tetragonal Fe2B (space group I4/mcm) (at 8 GPa) was studied in r2SCAN meta-GGA, where its change in volume equals -3.061 %.
Within HSE06 hybrid DFT, Na2InGaSe4 (space group I-4) (at 0.5 GPa) is found to have a change in volume of -1.828 %.
Within r2SCAN meta-GGA, tetragonal Si2CGe (space group P-4m2) (at 7.5 GPa) is found to have a change in volume of -5.295 %.
Within r2SCAN meta-GGA, Mg3BN3 (space group P63/m) (at 3 GPa) is found to have a change in volume of -1.977 %.
Within r2SCAN meta-GGA, tetragonal In3P2Sb (space group I-4m2) (at 2 GPa) is found to have a change in volume of -3.142 %.
Within HSE06+D3, orthorhombic SO2 (space group Aea2) (at 1 GPa) (remark: doubtful: two programs disagree under rVV10) is found to have a change in volume of -9.905 %.
Zr2AgAuZn2 (space group P-6m2) (at 2.5 GPa) was studied in r2SCAN meta-GGA, where its change in volume equals -1.968 %.
Within r2SCAN meta-GGA, Al2NP (space group R3m) (at 2.5 GPa) is found to have a change in volume of -1.952 %.
rhombohedral SnGe4 (space group R3m) (at 1.5 GPa) was studied in r2SCAN meta-GGA, where its change in volume equals -2.265 %.
Within r2SCAN+rVV10, rhombohedral Ge2STe (space group R3m) (at 4 GPa) is found to have a change in volume of -8.108 %.
trigonal WPbBaO6 (space group P312) (at 6 GPa) was studied in r2SCAN meta-GGA, where its change in volume equals -7.405 %.
Within r2SCAN meta-GGA, B3N2As (space group I-4m2) (at 2.5 GPa) is found to have a change in volume of -0.950 %.
PbBrI (space group R-3m) (at 2 GPa) was studied in HSE06+D3, where its change in volume equals -11.51 %.
Within r2SCAN meta-GGA, trigonal SnSi3 (space group P3m1) (at 4 GPa) is found to have a change in volume of -4.602 %.
hexagonal Nb4Se3S (space group P-6m2) (at 15 GPa) was studied in r2SCAN meta-GGA, where its change in volume equals -7.926 %.
tetragonal Mo8Ta (space group I4/mmm) (at 3 GPa) was studied in r2SCAN meta-GGA, where its change in volume equals -1.094 %.
Within HSE06 hybrid DFT, tetragonal HgCdS2 (space group P-4m2) (at 2 GPa) is found to have a change in volume of -3.084 %.
Within r2SCAN meta-GGA, tetragonal InMoHf2 (space group P4/mmm) (at 4 GPa) is found to have a change in volume of -2.855 %.
Within HSE06+D3, rhombohedral CdAt2 (space group R-3m) (at 1 GPa) is found to have a change in volume of -6.053 %.
Ga4AlBN6 (space group R3) (at 6 GPa) was studied in HSE06 hybrid DFT, where its change in volume equals -2.558 %.
hexagonal Ga2CuAuO4 (space group P-6m2) (at 16 GPa) was studied in HSE06 hybrid DFT, where its change in volume equals -7.728 %.
tetragonal RhSrGe3 (space group I4mm) (at 5 GPa) was studied in r2SCAN meta-GGA, where its change in volume equals -4.923 %.
Within r2SCAN meta-GGA, trigonal Sn3Ge2Si3 (space group P3m1) (at 1.5 GPa) is found to have a change in volume of -2.353 %.
chalcopyrite SnZnN2 (at 2.5 GPa) was studied in HSE06 hybrid DFT, where its change in volume equals -1.572 %.